DFT results

## wurtzite GaAs, -0.75% axial strain in the [11-20] direction
GW (G₀W₀@PBE) results
theoretical smallest direct gap: 1.345 eV
experimental value: unstrained GaAs (cubic, F-43m): band gap = 1.42 eV (direct)

## LiZnP (No. 216)
GW (G₀W₀@PBE) results
theoretical smallest direct gap: 2.477 eV

## ordered Cs0.5Rb0.5Au (No. 225)
HSEsol results
theoretical smallest direct gap: 2.017 eV

## SnGe3S2Se2 (Pm), +2.4% biaxial strain in the (001) plane, other dimensions held
PBE0@PBE results
theoretical smallest direct gap: 2.159 eV

## WO3 (No. 63)
DFT-PBEsol results
theoretical smallest direct gap: 1.358 eV
experimental value: WO3 (P21/c): smallest direct gap = 3.5 eV (direct optical gap, photoelectrochemical)

## 8H-ZnS, biaxial ε∥ = +1%, (10-10) plane
DFT-PBEsol results
theoretical smallest direct gap: 1.990 eV
experimental value: unstrained ZnS (8H, P63mc): band gap = 3.83 eV

## SrAg4PbO4 (No. 5)
HSE06@PBE results
theoretical smallest direct gap: 3.062 eV

## rocksalt CaS, biaxial ε∥ = -0.75%, (001) plane
PBE+D3 results
theoretical smallest direct gap: 3.358 eV
experimental value: unstrained CaS (NaCl type, Fm-3m): smallest direct gap = 5.34 eV (single crystal, 2 K, direct gap at X point)